compound & space group & case & theory & remark & result \\
\hline
Li3Ag9Te2 & P-3 & - & r²SCAN & - & average volume per atom 20.9 Å³/atom \\
LaBiSb & Cmcm & (0 1 0) face & r2SCAN+D4 & - & E_vac − E_F 4.54 eV \\
vanadium(IV) oxide (VO2) & P4/nmm & (1 1 3) face & r²SCAN & - & surface energy σ 0.42 J/m^2 \\
Nb5Si2S4 & I4/mcm & - & r²SCAN & - & calculated density 4.48 g cm⁻³; decomposition energy (negative if stable) 271 meV/atom; atomisation energy per atom 5.66 eV/atom; N(E_F) 0.48 per eV per atom \\
Ge17Se2 & R-3m & - & HSE & - & computed min. direct gap 0.78 eV \\
Li4CuGa2SbS8 & Pmn21 & - & r2SCAN+rVV10 & - & computed VBM–CBM gap 1.16 eV \\
K3InSb2 & P21/c & - & HSE & - & computed min. direct gap 0.89 eV; computed band gap including spin-orbit coupling 0.75 eV \\
Ba6NiBi2 & Amm2 & (0 1 3) face & r²SCAN & perhaps lowered by a distortion & surface energy σ 0.32 J/m^2 \\
germanium ditelluride (GeTe2) & P63mc & (20-21) face & r2SCAN+rVV10 & - & surface energy σ 0.26 J/m^2 \\
Ni3In2Sb & P3m1 & (0001) face & the study of adsorption in HSE06+D4 (starting from r2SCAN's structures) & - & adsorption energy of hydrogen from HSE06 with the D4 dispersion correction -0.50 eV; adsorption energy of sulfur from HSE06 with the D4 dispersion correction -1.10 eV; difference in adsorption energies ΔE_ads(H) − ΔE_ads(S) from D4-corrected HSE06 0.59 eV \\
Sr2NiO4 & Pbam & (1 1 1) face, without spin polarization & r²SCAN & - & surface energy σ 0.60 J/m^2 \\
Na3SbO & Cmc21 & - & G0W0 with the Bethe-Salpeter equation (from r2SCAN) & estimated for the indirect exciton, with the direct one at 1.81 eV & computed optical bandgap at the G0W0/BSE level 1.75 eV \\
CaSmNi2Ga2 & P4mm & - & r²SCAN & - & calculated density 6.32 g cm⁻³; decomposition energy (negative if stable) 45 meV/atom; N(E_F) 0.70 per eV per atom \\
Li2LaBiTe & R-3m & - & r2SCAN+D4 & - & calculated density 5.42 g cm⁻³; decomposition energy (negative if stable) 187 meV/atom \\
KZn4P3 & R-3m & - & r²SCAN & - & heat of formation -0.41 eV/atom \\
Fe2Ni7 & P-31m & - & r²SCAN & - & modulus of elasticity in shear 90 GPa; Young modulus 236 GPa \\